Calculated properties

With r2SCAN+rVV10, we obtain for BiCaS2F (001) in P4/nmm (outermost layer S, subsurface Bi, from the bulk band edges) an electron affinity χ of 4.2 eV.
With r2SCAN, we obtain for a N_{O}-S_{O} pair in monoclinic hafnium oxide in P21/c (remark: the host may rearrange around N_O–S_O(+3); a level of N_O–S_O may be missing) an E(+3/+1) - E_VBM of 1.03 eV.
With HSE06, we obtain for an Al_{Mg}-Va_{O} pair in magnesium oxide a pair binding energy (E_F at the VBM, isolated defects minus complex) of -0.76 eV, a pair binding energy (E_F at midgap, isolated defects minus complex) of -0.46 eV, a pair binding energy (E_F at the CBM, isolated defects minus complex) of 0.03 eV and a pair binding energy (neutral pair from neutral constituents, isolated defects minus complex) of 0.03 eV.
Calculations on the (100) surface of TlAlI4 in P21/c (ending in 2 I over Tl, from the bulk band edges) with HSE06 yield an ionisation energy of 6.8 eV.
Calculations on a Zr_{Y} center in YAG (YAG) in Ia-3d with r2SCAN with HSE06 band edges yield an E(+1/0) - E_VBM of 4.98 eV, an E_CBM - E(+1/0) of 1.28 eV, an E(0/-1) - E_VBM of 6.16 eV and an E_CBM - E(0/-1) of 0.10 eV.
Calculations on a Si_{B} center in silver metaborate in Cc with r2SCAN with HSE06 band edges yield a N_unpaired (q = +1) of 0.00, a N_unpaired (q = 0) of 1 and a N_unpaired (q = -1) of 0.00.
Calculations on a Hg_{Zn} center in Zn2HgTe3 in Cc (4a (0.0, 0.25, 0.5), allowed μ_i giving the lowest defect ΔH_f) with r2SCAN+rVV10 with HSE06 band edges yield a charge-state 0 formation energy (E_F at the VB maximum) of 0.04 eV.
With r2SCAN, we obtain for a neutral Va_{Si} center in CuHf2Si4 in Cmcm (4c site (0, 0.48, 0.25), under Si-rich conditions) a formation enthalpy of 1.1 eV.
Calculations on a Va_{Ga} center in CuAu-I-type Ga2SbAs with r2SCAN+rVV10 with HSE06 band edges (remark: further charges may be stable) yield a zero-phonon line energy E_ZPL for capture of a hole by the defect with charge -2 of 0.47 eV, a relaxation energy E_rel (hole capture, initial charge -2) of 0.15 eV, a mean phonon energy of the q → q + 1 hole-capture transition with q = -2 of 16 meV, a Huang–Rhys factor (lower bound) for hole capture in the -2 charge state of 8.9, a classical hole capture barrier (q = -2) of 0.18 eV and a peak emission energy E_em for hole capture at charge -2 (if radiative) of 0.32 eV.
Calculations on a random mixed crystal of Co2Fe0.5Ta0.5Ga in Fm-3m with r2SCAN yield an E_f of -0.3 eV per atom.
Calculations on Zn2Si2AsP3 in C2 with r2SCAN yield an E_hull of 4 meV/atom, an atomisation energy per atom of 3.53 eV per atom and a calculated density of 3.77 g/cm3.
With r2SCAN, we obtain for Pt/Sn site exchange in SnPtCa in Pnma (charge: 0) an energy required to interchange two atoms on nearby lattice sites of 1.83 eV.
Calculations on a Ga_{Si}-H_{i} pair in zinc blende SiGe (ordered alloy phase) with HSE06 yield a metastable E(-1/-2) - E_VBM of 0.52 eV and a metastable E_CBM - E(-1/-2) of 0.57 eV.
With r2SCAN+rVV10, we obtain for IrNb2Te6 in C2/m a minimum Ir–Te interatomic distance of 2.64 angstrom and a minimum Nb–Te interatomic distance of 2.75 angstrom.
With r2SCAN+rVV10 with HSE06 band edges, we obtain for a Mo_{As} center in InAsS4 in I-4 an E_ZPL (electron capture, initial charge +1) of 1.52 eV, a Franck-Condon shift d_FC for capture of an electron by a center of charge +1 of 0.29 eV, a mean phonon energy of the q → q − 1 electron-capture transition with q = +1 of 32 meV, a lower bound to the Huang-Rhys S factor for electron capture at a centre in charge state +1 of 9.1, a classical barrier for nonradiative electron capture in the +1 charge state of 1.28 eV and an emission maximum assuming radiative electron capture by a center of charge +1 of 1.23 eV.
Calculations on a dilute Zr solute in Cr in Im-3m with r2SCAN (remark: it replaces Cr) yield a ΔH_sol (elemental solute reference) of 1.84 eV, an E_sol at the solubility limit of 1.84 eV, a relaxation volume ΔV_rel of 12.3 Å³ per solute atom and an impurity magnetic moment of 0.3 μB.
Calculations on double perovskite OsNiBa2O6 (100) (outermost layer half a plane of Ba2O2, subsurface NiOsO4) with r2SCAN yield a work function Φ of 2.3 eV.
Calculations on calcium peroxide (110) in Pna21 (outermost layer O, subsurface O and CaO) with r2SCAN yield a specific surface energy of 0.9 J m⁻².
Calculations on a Va_{O} center in NbCsB2O6 in Pmn21 (2a (0, 0.94, 0.39), allowed μ_i giving the lowest defect ΔH_f) with r2SCAN with HSE06 band edges (remark: further charges may be stable) yield a charge-state +2 formation energy (E_F at the VB maximum) of -6.31 eV and a charge-state +1 formation energy (E_F at the VB maximum) of -2.82 eV.
Calculations on a Ti_{i} center in titanium dioxide-II (under the most favorable growth conditions for the defect) with r2SCAN with HSE06 band edges (remark: further charges may be stable) yield a ΔH_f (E_F = E_VBM + E_g/2) of -3.53 eV.
With r2SCAN+rVV10 with HSE06 band edges, we obtain for Li on Sr's site in Ra2SrSe3 in P-3m1 (remark: further charges may be stable) a free-to-bound emission linewidth at room temperature (electron capture in charge state 0) of 0.39 eV.
With r2SCAN, we obtain for a dilute Cu solute in Ta3S2 in Aem2 (remark: it replaces S) an E_sol at the solubility limit of 1.50 eV and a relaxation volume ΔV_rel of -5.0 Å³ per solute atom.
With r2SCAN with HSE06 band edges, we obtain for a Zn_{Ag} center in GaZn2AgO4 in I-42m (μ_i fixed by the host's decomposition phases) (remark: further charges may be stable) a ΔH_f (E_F = E_VBM + E_g/2) of -0.46 eV.
Calculations on N on S's site in RbSbS2 in P-1 (site 2i at 0.29 0.38 0.62, in the growth that favours it most) with r2SCAN+rVV10 with HSE06 band edges yield a ΔH_f (E_F = E_VBM + E_g/2) of 2.58 eV.
With r2SCAN+rVV10, we obtain for CsCl-type barium selenide (211) (outermost layer BaSe, subsurface BaSe, from the bulk band edges) an electron affinity χ of 2.6 eV. Measurements on BaSe (cubic, Fm-3m) find an electron affinity of 0.95 eV (298 K).
Calculations on a random mixed crystal of Sc0.7In1.3Ge2O7 in C2/m with r2SCAN (remark: The cell didn't keep the structure that is given, since the atoms of one kind of site moved 0.09 Å together, so its values are those of a distorted form) yield an avg. interatomic distance for bonded Sc–O pairs of 2.13 angstrom and an avg. interatomic distance for bonded In–O pairs of 2.18 angstrom.
Calculations on ScAuO2 (01-12) in R-3m (outermost layer O, subsurface AuSc, from the bulk band edges) with r2SCAN yield an electron affinity χ of 2.9 eV.
With r2SCAN with HSE06 band edges, we obtain for Cl on O's site in Ge(SeO3)2 in P21/c (site 4e at 0.29 0.71 0.59) an E(+1/0) - E_VBM of 2.81 eV, an E_CBM - E(+1/0) of 3.02 eV, an E(0/-1) - E_VBM of 4.06 eV and an E_CBM - E(0/-1) of 1.77 eV.
Calculations on the (100) surface of HfSiO4 in I41/amd (ending in O over HfSiO2, from the bulk band edges) with HSE06 yield an electron affinity χ of 1.9 eV.
With r2SCAN+rVV10 with HSE06 band edges, we obtain for a Va_{S} center in CdHgSeS in R3m (under the most favorable growth conditions for the defect) (remark: further charges may be stable) a ΔH_f (E_F = E_VBM + E_g/2) of 1.29 eV.
With r2SCAN, we obtain for Sn2Rh (001) in Cmce (outermost layer 2 Sn, subsurface Sn and, on the other side, outermost layer Sn, subsurface 2 Rh) a mean surface energy γ of 1.20 J m⁻² and a tensile surface stress averaged over both faces and all in-plane directions of 0.1 N/m.
With r2SCAN with HSE06 band edges, we obtain for an I_{Se} center in marcasite-type iron diselenide in Pnnm (under the most favorable growth conditions for the defect) a charge-state +1 formation energy (E_F at the VB maximum) of 2.15 eV and a charge-state 0 formation energy (E_F at the VB maximum) of 3.72 eV.